Calculated properties

| compound | symmetry | case | theory | remark | result |
|---|---|---|---|---|---|
| zinc-blende ZnSe | F-43m | N on Se's site next to a vacancy of Se, charge +1, atom: Zn with 1 N at 1.91 Å and 2 Se at 2.46 Å, 1.9 Å from the defect | r²SCAN ΔSCF | such values missed their lab check, which had only other elements | EB(Zn 2p) − EB(Zn 2p, perfect crystal) 0.41 eV; Zn 2p initial-state CLS vs. defect-free bulk 0.34 eV; final-state contribution to the Zn 2p core-level shift relative to the perfect crystal 0.07 eV |
| amorphous In-Ga-Zn-O (In:Ga:Zn = 1:4:1) | - | Zn atom (neighbours O at 1.99, 2.07, 2.11 and 2.49 Å; H at 1.72 Å; nearest metal Ga at 2.93 Å; 1.72 Å from the defect) at an O vacancy holding two H (charge +2; as one H on metal and a hydroxyl; the missing O was bonded to 1 In, 1 Ga and 1 Zn; nearest metals Ga at 2.1 Å, Zn at 2.2 Å, In at 2.7 Å, Ga at 2.8 Å and Zn at 3.1 Å) | HSE06 ΔSCF on r²SCAN geometries | not checked against measurements; a learned potential made the glass; without the cell's charged background, about 0.2 eV higher per unit of positive charge | Zn 2p chemical shift in binding energy, referenced to the average of all Zn sites in the defect-free film 1.05 eV |
| amorphous In-Ga-Zn oxide (In:Ga:Zn = 1:1:4) | - | Zn atom (with a share of the trapped electrons; neighbours O at 1.95, 2.00 and 2.09 Å; nearest metal Zn at 2.59 Å; 4.69 Å from the defect) at interstitial H (charge -1; as a hydroxyl; nearest metals Zn at 2.3 Å, Zn at 2.5 Å, Zn at 2.5 Å, Zn at 2.6 Å and Ga at 2.9 Å) | r²SCAN ΔSCF | not checked against measurements; a learned potential made the glass; it may ionize in a larger cell; metals trap two of the electrons, and in HSE06 such forms are almost never as stable as charge +1; includes a lasting rearrangement of the glass; without the cell's charged background, about 0.2 eV higher per unit of positive charge | Zn 2p chemical shift in binding energy, referenced to the average of all Zn sites in the defect-free film -0.21 eV |
| amorphous indium zinc oxide with an atomic In:Zn ratio of 1:5 | - | Zn atom (with a share of the trapped electrons; neighbours O at 1.95, 2.04 and 2.06 Å; nearest metal Zn at 2.46 Å; 1.81 Å from the defect) at an O vacancy (charge 0; the missing O was bonded to 4 Zn; nearest metals Zn at 1.7 Å, Zn at 1.7 Å, Zn at 1.8 Å, Zn at 2.4 Å and Zn at 3.2 Å) | HSE06 ΔSCF on r²SCAN geometries | not checked against measurements; a learned potential made the glass | Zn 2p chemical shift in binding energy, referenced to the average of all Zn sites in the defect-free film 0.31 eV |
| amorphous In-Ga-Zn-O (In:Ga:Zn = 2:1:3) | - | Zn atom (with a share of the trapped electrons; neighbours O at 2.01, 2.04 and 2.14 Å; nearest metal In at 2.67 Å; 4.14 Å from the defect) at an O vacancy holding one H (charge -1; as H on metal; the missing O was bonded to 3 In; nearest metals In at 2.1 Å, In at 2.6 Å, In at 2.6 Å, Ga at 2.6 Å and Ga at 3.1 Å) | LAK ΔSCF on r²SCAN geometries | not checked against measurements; a learned potential made the glass; the structure isn't a minimum in HSE06; it may ionize in a larger cell; metals trap two of the electrons, and in HSE06 such forms are almost never as stable as charge +1; without the cell's charged background, about 0.2 eV higher per unit of positive charge | Zn 2p chemical shift in binding energy, referenced to the average of all Zn sites in the defect-free film -0.44 eV |
| amorphous In-Ga-Zn-O (In:Ga:Zn = 1:3:6) | - | Zn atom (with a share of the trapped electrons; neighbours O at 1.85, 1.85 and 1.99 Å; nearest metal Ga at 2.83 Å; 2.65 Å from the defect) at an O vacancy (charge 0; the missing O was bonded to 4 Zn; nearest metals Zn at 1.6 Å, Zn at 1.8 Å, Zn at 1.9 Å, Zn at 2.6 Å and Ga at 3.5 Å) | LAK ΔSCF on r²SCAN geometries | not checked against measurements; a learned potential made the glass | Zn 2p chemical shift in binding energy, referenced to the average of all Zn sites in the defect-free film 0.41 eV |
| InGaZnO4 in a low-density amorphous state at 5.24 g/cm³ | - | Zn atom (neighbours O at 1.99, 2.00 and 2.03 Å; H at 1.73 Å; nearest metal Zn at 2.73 Å; 1.73 Å from the defect) at an O vacancy with one H 2.3 Å away (charge +1; as H on metal; the missing O was bonded to 1 In, 1 Ga and 1 Zn; the metals nearest to the vacant site are In at 2.1 Å, Zn at 2.4 Å, Ga at 3.3 Å, In at 3.5 Å and Zn at 3.7 Å) | r²SCAN ΔSCF | not checked against measurements; a learned potential made the glass; includes a lasting rearrangement of the glass; without the cell's charged background, about 0.2 eV higher per unit of positive charge | Zn 2p chemical shift in binding energy, referenced to the average of all Zn sites in the defect-free film 0.28 eV |
| amorphous In-Ga-Zn-O (In:Ga:Zn = 1:2:1) | - | nearest metal to an H on metal at an O vacancy holding one H (charge -1; with two electrons trapped on metals) | HSE06 ΔSCF on r²SCAN geometries | not checked against measurements; a learned potential made the glass; without the cell's charged background, about 0.2 eV higher per unit of positive charge; some sites may ionize in a larger cell; some sites include a lasting rearrangement of the glass; most sites are probably less stable than at charge +1 | average Zn 2p binding energy shift for 9 sites occupied by Zn, with respect to the Zn average in the defect-free film 0.10 eV; minimum Zn 2p core-level shift (CLS) across 9 Zn sites, referenced to the mean Zn binding energy in the defect-free film -0.48 eV; maximum ΔEB(Zn 2p) over 9 Zn-occupied sites, referenced to the mean for Zn in the defect-free film 0.37 eV; average Zn 2p BE shift for the 5 sites with 3 O and 1 H nearest neighbors (vs. the Zn mean in the defect-free film) 0.17 eV; average Zn 2p BE shift for the 4 sites with 4 O and 1 H nearest neighbors (vs. the Zn mean in the defect-free film) 0.01 eV |
| amorphous indium zinc oxide with an atomic In:Zn ratio of 1:1 | - | Zn atom (neighbours O at 1.82, 1.86 and 2.00 Å; nearest metal Zn at 2.81 Å; 2.62 Å from the defect) at an O vacancy (charge +2; the missing O was bonded to 1 In and 3 Zn; nearest metals In at 1.9 Å, Zn at 2.2 Å, Zn at 2.6 Å, Zn at 3.0 Å and Zn at 3.3 Å) | r²SCAN ΔSCF | not checked against measurements; a learned potential made the glass; includes a lasting rearrangement of the glass; without the cell's charged background, about 0.2 eV higher per unit of positive charge | Zn 2p chemical shift in binding energy, referenced to the average of all Zn sites in the defect-free film 0.60 eV |
| amorphous indium zinc oxide with an atomic In:Zn ratio of 1:2 | - | Zn atom (neighbours O at 1.94, 1.95 and 1.97 Å; H at 1.69 Å; nearest metal Zn at 2.88 Å; 1.69 Å from the defect) at an O vacancy holding one H (charge +1; as H on metal; the missing O was bonded to 2 In and 2 Zn; nearest metals Zn at 2.0 Å, In at 2.1 Å, Zn at 2.1 Å, In at 2.5 Å and Zn at 2.9 Å) | LAK ΔSCF on r²SCAN geometries | not checked against measurements; a learned potential made the glass; without the cell's charged background, about 0.2 eV higher per unit of positive charge | Zn 2p chemical shift in binding energy, referenced to the average of all Zn sites in the defect-free film 0.22 eV |
| amorphous In-Ga-Zn oxide (In:Ga:Zn = 3:1:1) | - | Zn atom (neighbours O at 1.99, 2.01 and 2.04 Å; H at 1.63 Å; nearest metal Zn at 3.16 Å; 1.63 Å from the defect) at interstitial H (charge -1; as H on metal; nearest metals Zn at 1.6 Å, In at 2.3 Å, In at 2.6 Å, Zn at 3.7 Å and Ga at 3.7 Å) | HSE06 ΔSCF on r²SCAN geometries | not checked against measurements; a learned potential made the glass; usually not the lowest form at this charge; includes a lasting rearrangement of the glass; without the cell's charged background, about 0.2 eV higher per unit of positive charge | Zn 2p chemical shift in binding energy, referenced to the average of all Zn sites in the defect-free film -0.01 eV |
| amorphous gallium zinc oxide with an atomic Ga:Zn ratio of 1:5 | - | Zn atom (neighbours O at 1.93, 1.95 and 1.97 Å; H at 1.69 Å; nearest metal Zn at 2.63 Å; 1.69 Å from the defect) at interstitial H (charge -1; as H on metal; nearest metals Zn at 1.7 Å, Zn at 2.0 Å, Zn at 2.4 Å, Zn at 2.5 Å and Zn at 2.9 Å) | HSE06 ΔSCF on r²SCAN geometries | not checked against measurements; a learned potential made the glass; usually not the lowest form at this charge; without the cell's charged background, about 0.2 eV higher per unit of positive charge | Zn 2p chemical shift in binding energy, referenced to the average of all Zn sites in the defect-free film -0.19 eV |
| amorphous indium zinc oxide with an atomic In:Zn ratio of 2:1 | - | Zn atom (neighbours O at 1.96, 1.96 and 2.00 Å; H at 1.71 Å; nearest metal Zn at 3.05 Å; 1.71 Å from the defect) at an O vacancy holding two H (charge 0; as two H on metals; the missing O was bonded to 2 In and 2 Zn; nearest metals Zn at 2.1 Å, In at 2.3 Å, In at 2.5 Å, In at 3.0 Å and Zn at 3.3 Å) | HSE06 ΔSCF on r²SCAN geometries | not checked against measurements; a learned potential made the glass; includes a lasting rearrangement of the glass | Zn 2p chemical shift in binding energy, referenced to the average of all Zn sites in the defect-free film 0.21 eV |
| amorphous In-Ga-Zn-O (In:Ga:Zn = 2:3:1) | - | Zn atom (neighbours O at 2.01, 2.10, 2.11, 2.14 and 2.19 Å; nearest metal Zn at 3.01 Å), quenched structure 3, no defects | LAK ΔSCF on r²SCAN geometries | not checked against measurements; a learned potential made the glass | Zn 2p chemical shift in binding energy, referenced to the average of all Zn sites in the defect-free film 0.18 eV |
| amorphous In-Ga-Zn-O (In:Ga:Zn = 1:3:2) | - | nearest metal to an H on metal at an O vacancy holding one H (charge -1; with two electrons trapped on metals) | r²SCAN ΔSCF | not checked against measurements; a learned potential made the glass; without the cell's charged background, about 0.2 eV higher per unit of positive charge; some sites may ionize in a larger cell; some sites aren't minima in HSE06; some sites include a lasting rearrangement of the glass; most sites are probably less stable than at charge +1 | average Zn 2p binding energy shift for 9 sites occupied by Zn, with respect to the Zn average in the defect-free film -0.01 eV; minimum Zn 2p core-level shift (CLS) across 9 Zn sites, referenced to the mean Zn binding energy in the defect-free film -0.33 eV; maximum ΔEB(Zn 2p) over 9 Zn-occupied sites, referenced to the mean for Zn in the defect-free film 0.44 eV |
| amorphous indium zinc oxide with an atomic In:Zn ratio of 1:3 | - | Zn atom (neighbours O at 1.90, 1.93 and 2.11 Å; H at 1.55 Å; nearest metal Zn at 2.55 Å; 1.55 Å from the defect) at an O vacancy with one H 3.5 Å away (charge -1; as H on metal; the missing O was bonded to 1 In and 3 Zn; the metals nearest to the vacant site are Zn at 1.5 Å, Zn at 2.0 Å, Zn at 2.1 Å, In at 2.1 Å and In at 3.5 Å) | r²SCAN ΔSCF | not checked against measurements; a learned potential made the glass; it may ionize in a larger cell; metals trap two of the electrons, and in HSE06 such forms are almost never as stable as charge +1; without the cell's charged background, about 0.2 eV higher per unit of positive charge | Zn 2p chemical shift in binding energy, referenced to the average of all Zn sites in the defect-free film 0.29 eV |
| amorphous gallium zinc oxide with an atomic Ga:Zn ratio of 1:2 | - | Zn atom (with a share of the trapped electrons; neighbours O at 1.96, 2.06 and 2.15 Å; nearest metal Ga at 2.43 Å; 6.21 Å from the defect) at interstitial H (charge -1; as a hydroxyl; nearest metals Ga at 2.3 Å, Zn at 2.4 Å, Zn at 2.6 Å, Zn at 2.7 Å and Zn at 3.0 Å) | HSE06 ΔSCF on r²SCAN geometries | not checked against measurements; a learned potential made the glass; metals trap two of the electrons, and in HSE06 such forms are almost never as stable as charge +1; includes a lasting rearrangement of the glass; without the cell's charged background, about 0.2 eV higher per unit of positive charge | Zn 2p chemical shift in binding energy, referenced to the average of all Zn sites in the defect-free film -0.49 eV |
| amorphous gallium zinc oxide with an atomic Ga:Zn ratio of 2:1 | - | Zn atom (with a share of the trapped electrons; neighbours O at 2.01, 2.01 and 2.23 Å; nearest metal Ga at 2.49 Å; 1.6 Å from the defect) at an O vacancy (charge 0; the missing O was bonded to 2 Ga and 1 Zn; nearest metals Zn at 1.6 Å, Ga at 1.7 Å, Ga at 2.4 Å, Ga at 3.1 Å and Ga at 3.2 Å) | LAK ΔSCF on r²SCAN geometries | not checked against measurements; a learned potential made the glass | Zn 2p chemical shift in binding energy, referenced to the average of all Zn sites in the defect-free film 0.34 eV |
| amorphous gallium zinc oxide with an atomic Ga:Zn ratio of 5:1 | - | Zn atom (neighbours O at 1.97, 1.98, 2.12 and 2.17 Å; H at 1.72 Å; nearest metal Ga at 2.69 Å; 1.72 Å from the defect) at an O vacancy holding one H (charge -1; as H on metal; the missing O was bonded to 2 Ga and 1 Zn; nearest metals Ga at 1.6 Å, Ga at 1.6 Å, Zn at 2.3 Å, Ga at 2.9 Å and Ga at 3.1 Å) | r²SCAN ΔSCF | not checked against measurements; a learned potential made the glass; metals trap two of the electrons; without the cell's charged background, about 0.2 eV higher per unit of positive charge | Zn 2p chemical shift in binding energy, referenced to the average of all Zn sites in the defect-free film 0.20 eV |
| amorphous In-Ga-Zn-O (In:Ga:Zn = 5:1:6) | - | Zn atom (with a share of the trapped electrons; neighbours O at 1.93, 2.02 and 2.14 Å; nearest metal Zn at 2.36 Å; 4.3 Å from the defect) at interstitial H (charge -1; as a hydroxyl; nearest metals Zn at 2.3 Å, In at 2.5 Å, Ga at 2.8 Å, In at 3.0 Å and Zn at 3.2 Å) | r²SCAN ΔSCF | not checked against measurements; a learned potential made the glass; it may ionize in a larger cell; metals trap two of the electrons, and in HSE06 such forms are almost never as stable as charge +1; includes a lasting rearrangement of the glass; without the cell's charged background, about 0.2 eV higher per unit of positive charge | Zn 2p chemical shift in binding energy, referenced to the average of all Zn sites in the defect-free film -0.20 eV |
| amorphous In-Ga-Zn-O (In:Ga:Zn = 5:1:3) | - | Zn atom (neighbours O at 1.99, 2.01, 2.08, 2.11 and 2.20 Å; nearest metal Zn at 2.86 Å), quenched structure 5, no defects | LAK ΔSCF on r²SCAN geometries | not checked against measurements; a learned potential made the glass | Zn 2p chemical shift in binding energy, referenced to the average of all Zn sites in the defect-free film -0.12 eV |
| a-HfO2 on a-InGaZn4O7 | - | Zn atom (bonded to 3 O at 1.99 to 2.06 Å and 1 N at 2.00 Å; bonded to the added N; 7.0 Å into the amorphous InGaZn4O7 from the interface) at N on O's site with added H (charge 0; 6.8 Å into the amorphous InGaZn4O7 from the interface) in a stack | PBEsol ΔSCF on HSE06 geometries | atoms' shifts narrowly missed their lab check; one small model of the interface | core-level shift (CLS) of Zn 2p from its mean binding energy inside the pristine (defect-free) amorphous InGaZn4O7 -0.10 eV; initial-state contribution to the Zn 2p core-level shift relative to the mean line position inside defect-free amorphous InGaZn4O7 0.01 eV; Zn 2p CLS, screening part (ref. mean line inside defect-free a-InGaZn4O7) -0.11 eV |
| α-Al2O3 | R-3c | Cl on O's site next to Zn on Al's site, charge 0, atom: Zn with 5 O at 1.86 to 2.41 Å and 1 Cl at 2.35 Å, part of the defect | PBEsol ΔSCF on r²SCAN geometries | such values missed their lab check, which had only other elements | Zn 2p core-level shift with respect to Zn_Al in the -1 charge state 0.84 eV |
| amorphous In-Ga-Zn-O (In:Ga:Zn = 1:1:2) | - | Zn atom (neighbours O at 1.86, 1.89 and 1.96 Å; nearest metal Ga at 2.94 Å; 2.38 Å from the defect) at an O vacancy (charge +2; the missing O was bonded to 1 In and 2 Zn; nearest metals Zn at 2.0 Å, Zn at 2.4 Å, In at 2.7 Å, Ga at 3.1 Å and Ga at 3.5 Å) | HSE06 ΔSCF on r²SCAN geometries | not checked against measurements; a learned potential made the glass; without the cell's charged background, about 0.2 eV higher per unit of positive charge | Zn 2p chemical shift in binding energy, referenced to the average of all Zn sites in the defect-free film 1.05 eV |